Calculated properties

PET-MAD-S 1.6 (machine-learned potential) gives Br$_6$GeK$_2$Pb (space group #146) (under 3 GPa pressure) (remark: doubtful; without LO-TO splitting) a highest phonon wavenumber at q = 0 (without LO–TO splitting) of 182 cm⁻¹.
r2SCAN meta-GGA gives AlB2-type CrB2 (space group P6/mmm) (+2.25% biaxial strain in the (11-20) plane) (remark: without LO-TO splitting) a highest phonon wavenumber at q = 0 (without LO–TO splitting) of 888 cm⁻¹.